First-principles data

Formula  Symmetry  System  Theory  Remark  Result
Nb<sub>2</sub>Te<sub>3</sub>SeI<sub>4</sub>  P1  -  r2SCAN+rVV10  -  theoretical density 5.83 g cm⁻³; energy above the convex hull of competing phases 26 meV per atom; cohesive energy E<sub>c</sub> 3.49 eV per atom
Ca2Cu2Si  I4/mmm  (110) surface  r2SCAN  perhaps lowered by a distortion  surface energy γ 0.51 J/m^2
Ni<sub>2</sub>As  Cmc2<sub>1</sub>  (150) face, no spin  r2SCAN  -  surface energy γ 1.18 J/m^2
Co<sub>3</sub>CuGa<sub>4</sub>  Im-3m  -  r2SCAN+D3  -  shear modulus of elasticity 75 GPa; Young's modulus 197 GPa
Y<sub>9</sub>Hf<sub>10</sub>N<sub>20</sub>  P-3m1  -  r2SCAN  -  calculated band gap E<sub>g</sub> 0.00 eV
Cu(N2)(AsF6)  P21/c  -  r2SCAN+rVV10  -  theoretical density 3.54 g cm⁻³; energy above the convex hull of competing phases 31 meV per atom; cohesive energy E<sub>c</sub> 3.90 eV per atom
K<sub>2</sub>AlBrCl<sub>4</sub>  Pbcm  -  r2SCAN+rVV10  -  heat of formation -2.01 eV per atom
Ta<sub>6</sub>Ru<sub>6</sub>AsTe<sub>23</sub>  Cm  -  r2SCAN  -  shear modulus of elasticity 15 GPa; Young's modulus 38 GPa
MgPt(BO<sub>3</sub>)<sub>2</sub>  R-3  -  r2SCAN  -  calculated band gap E<sub>g</sub> 2.75 eV
CdHfO3  Pnma  -  an optimally tuned hybrid (PBE-based)  -  tuned short-range exact-exchange admixture 24.3 %; spread of the WF selected for tuning 1.50 Å²
AgZn2GaO4  I-42m  -  HSE06  -  calculated band gap E<sub>g</sub> 1.63 eV
MgCuGaSn<sub>3</sub>As<sub>6</sub>  P-42m  -  RPBE  −0.90 eV and −0.17 eV on other faces  E<sub>ad</sub> of H using RPBE 0.46 eV
Mg<sub>13</sub>InTe<sub>7</sub>Se<sub>7</sub>  R3  -  HSEsol  -  net magnetization 0.00 μ_B/atom
HgAl2S4  I-4  -  HSE06  -  calculated E<sub>g</sub> (direct) 3.25 eV; calculated band gap with SOC 3.14 eV
YFeGe<sub>2</sub>O<sub>7</sub>  P2<sub>1</sub>/c  -  r2SCAN+U  -  max. atomic moment 3.92 Bohr magnetons; μ_0M_s 0.00 T; energy gain of the FM state over the most stable alternative spin configuration -5 meV per magnetic atom
Y2WMoO6  P21/c  -  r2SCAN+U  -  bulk modulus B<sub>0</sub> 187 GPa
Bi12TeO20  I23  -  a learned potential, on a structure that the potential relaxed and DFT didn't  -  V<sub>MLIP</sub> (MLIP-relaxed geometry, not DFT-relaxed) 16.10 A^3/atom; MLIP formation energy (MLIP-relaxed structure, no DFT relaxation) -1.146 eV per atom; MLP-predicted formation energy with respect to competing phases for a structure relaxed by the MLP only, without DFT 47 meV per atom
KNa<sub>3</sub>Sn<sub>4</sub>O<sub>4</sub>F<sub>12</sub>  Pmc2<sub>1</sub>  -  HSE06  -  calculated band gap E<sub>g</sub> 4.85 eV
Nd<sub>2</sub>Ge<sub>2</sub>O<sub>7</sub>  Fd-3m  neutral O vacancy (VO), O-rich  r2SCAN  -  formation energy E<sub>f</sub> 5.36 eV
Yb<sub>3</sub>SiO  Pnma  -  r2SCAN+rVV10  -  bulk modulus B<sub>0</sub> 76 GPa
Ge6Ir4Te3Se3  R-3  -  r2SCAN+rVV10  -  theoretical density 8.90 g cm⁻³; energy above the convex hull of competing phases 18 meV per atom; cohesive energy E<sub>c</sub> 4.81 eV per atom
MgZrF6  P21/c  -  r2SCAN+U, scaled to measurement  -  E<sub>em</sub>(Mn²⁺) from r²SCAN+U 2.11 eV
Y<sub>3</sub>AlThGe<sub>3</sub>O<sub>14</sub>  R-3m  (21-31) face  r2SCAN  -  surface energy γ 1.24 J/m^2
Sc2Te3  R-3m  element: Te  r2SCAN+D4  -  surface V_Te formation energy 3.33 eV
La3Bi5O8I4Cl4  Cmm2  -  r2SCAN  -  electronic part of the relative permittivity at the r²SCAN level 5.29
W<sub>2</sub>NiPt<sub>3</sub>  Pmm2  neutral Ni vacancy (VNi), Ni-rich  r2SCAN  -  formation energy E<sub>f</sub> 1.81 eV
LaCuGeN  P4/nmm  (001) face  r2SCAN  on (001), with the saddle 0.39 eV below the gas  r2SCAN activation energy for NH<sub>3</sub> dissociation from the gas phase 0.00 eV
ZrTi<sub>7</sub>N<sub>8</sub>  Fm-3m  -  r2SCAN  -  heat of formation -1.91 eV per atom
ZnSe<sub>2</sub>  P4<sub>2</sub>/m  -  r2SCAN+rVV10  -  shear modulus of elasticity 10 GPa; Young's modulus 26 GPa
CaYZnSbO6  Pc  -  r2SCAN+rVV10  -  net magnetization 0.00 μ_B/atom
Bi4MgS7  P-3m1  -  r2SCAN+rVV10  -  heat of formation -0.62 eV per atom
Zr<sub>3</sub>W<sub>2</sub>C<sub>4</sub>  P-3m1  (10-13) face  r2SCAN  -  work function φ 3.74 eV